Simulation summary

r2SCAN+rVV10 predicts that the reaction (O)2Sn(NMe2)2* + H2O → (O)2Sn(NMe2)(OH)* + HNMe2 (co-reactant's ligand exchange; following O-H* + Sn(NMe2)4 → O-Sn(NMe2)3* + HNMe2 and then O-H* + O-Sn(NMe2)3* → (O)2Sn(NMe2)2* + HNMe2; the grafted Sn is bonded to two O of the surface) on amorphous SiO2 with 4.1 OH per nm² (1.45 nm² cell) (remark: one patch of a glass that a learned potential made) has a zero-point energy correction to the activation barrier from the adsorbed state of -0.07 eV, a zero-point energy of the transition state relative to that of the isolated reactants of 0.06 eV, a ΔZPE of adsorption prior to reaction of 0.13 eV and a change in zero-point energy from isolated reactants to isolated products of 0.07 eV.
r2SCAN+rVV10 gives the etch step *La + *OH + HF(g) → *La-F + H2O(g) (HF turning OH into H2O) on hydroxylated hexagonal La2O3(0001), with 10.0 OH per nm² (cell area 1.20 nm²) (remark: the saddle covers only a later part of the step; the surface has many forms, and lower ones may exist; the surface is metastable, as it has a lower form) a zero-point correction to the activation barrier (from the start of the path) of 0.01 eV and a ZPE(TS) − ZPE(separated reactants) of 0.13 eV.
r2SCAN+rVV10 gives the reaction O-Ti(NMe2)3* → O-TiH(NMe2)2* + MeN=CH2 (β-hydride elimination; following O-H* + Ti(NMe2)4 → O-Ti(NMe2)3* + HNMe2; the grafted Ti is bonded to one O of the surface) on hydroxylated anatase TiO₂(001) (4.7 terminal OH nm⁻²) (1.28 nm² supercell) (remark: the saddle may be that of another motion; the starting surface has a lower form) a zero-point vibrational energy correction to the barrier height of -0.15 eV.
r2SCAN+rVV10 predicts that the reaction B-N-H* + AlMe3 → B-N-AlMe2* + CH4 (next cycle's ligand exchange; following N-H* + BCl3 → N-BCl2* + HCl and then N-BCl2* + NH3 → N-BCl(NH2)* + HCl and then N-BCl(NH2)* + NH3 → N-B(NH2)2* + HCl; the grafted B is bonded to one NH of the surface) on β-Si₃N₄(0001) slab with 6.0 NH₂ and 6.0 NH surface sites per nm² (cell area 1.50 nm²) has a zero-point energy correction to the activation barrier from the adsorbed state of -0.13 eV, a zero-point energy of the transition state relative to that of the isolated reactants of -0.02 eV, a ΔZPE of adsorption prior to reaction of 0.11 eV and a change in zero-point energy from isolated reactants to isolated products of 0.06 eV.